Computed values

formula & space group & system & functional & remark & result \\
\hline
MgRh$_4$Se$_8$ & F$\bar{4}$3m & (001)-oriented surface, 15.6 Å slab & DFT-HSE06 & - & work function Φ 5.84 eV \\
Ga2SSe2 & Cm & neutral S vacancy, 30-atom cell & DFT-HSE06 & - & calculated energy separation between the highest filled and lowest empty states 0.693 eV \\
BaMg$_6$Ga$_4$ & P$\bar{6}$m2 & Mg$_{Ga}$[0] (9-fold site), vs. pure elements, 33 atoms/cell & SCAN+rVV10 & doubtful: it includes the strain energy of another functional's geometry & ΔE$_f$ 1.52 eV \\
ordered Cd$_{0.875}$Zn$_{0.125}$S$_{0.625}$Se$_{0.375}$ & P3m1 & Cd$_{i}$[0], vs. pure elements, 48 atoms/cell & optB86b-vdW & doubtful: it includes the strain energy of another functional's geometry & ΔE$_f$ 1.86 eV \\